| compound | case | functional | remark | result |
|---|---|---|---|---|
| Si(100)-(2×1), with one H on each dimer atom | band of the Ru-C stretch of CH bonded to two C and Ru (mixed with the motion of the slab's own bonds; Ru-Si stretch of Si bonded to Ru and four Si; the lower in wavenumber of 2 such; one mode per cell) at the reacting site after the step Si-H* + RuCp2 → Si-Ru(C5H5)* + CpH, 1.2 nm² cell | rev-vdW-DF2 | the product may have lower forms | mean length of the stretching bonds 2.230 Å |
| amorphous SiO$_2$ with a surface OH density of 4.1 nm⁻² | band of the symmetric C-H stretch of CH3 bonded to N (3 modes per cell) at the reacting site after the step O-H* + Hf(NEtMe)4 → O-Hf(NEtMe)3* + HNEtMe, computational cell 1.5 nm² in area | rev-vdW-DF2 | one small patch, and a learned potential made the glass; the product may have lower forms | mean length of the stretching bonds 1.108 Å |
| β-Si3N4(0001) with 6.0 NH2 and 6.0 NH per nm² | band of the symmetric Si-N stretch of NH bonded to two Si (mixed with the rock of CH3 bonded to Si; symmetric Si-C stretch of CH3 bonded to Si; one mode per cell) at the reacting site after the step N-H* + SiMe2(NMe2)2 → N-SiMe2(NMe2)* + HNMe2, 1.5 nm² cell | r2SCAN+rVV10 | the product may have lower forms | mean length of the stretching bonds 1.718 Å; Cartesian force constant between the bond's two atoms (along the bond) 19.6 eV/Å² |